DFT results

According to HSE06, the P_Al defect in α-aluminum(III) oxide (R3̄c, No. 167) (charge +1, spin 1/2, about C3 symmetry, nucleus: Al with 6 O at 1.83 to 1.97 Å, 3.67 Å from the atom with the most spin, mean of 3 alike) (remark: this charge is never the stable one) has a quadrupole coupling eQVzz/h of ²⁷Al of -2.76 MHz, a field-gradient asymmetry η of 0.82, a net spin on the atom (in its Voronoi cell) of 0.003 electrons, a net s spin on the atom (in its PAW sphere) of 0.001 electrons, a net p spin on the atom (in its PAW sphere) of 0.001 electrons and a net d spin on the atom (in its PAW sphere) of 0.001 electrons.

At the r2SCAN on HSE06 geometries level, the Ge_N defect in aluminium nitride (charge 0, spin 1/2, about C1 symmetry, nucleus: Al with 3 N at 1.88 to 1.89 Å and 1 Ge at 2.26 Å, 2.26 Å from the atom with the most spin) shows a quadrupole coupling eQVzz/h of ²⁷Al of 3.07 MHz and a net spin on the atom (in its Voronoi cell) of 0.004 electrons.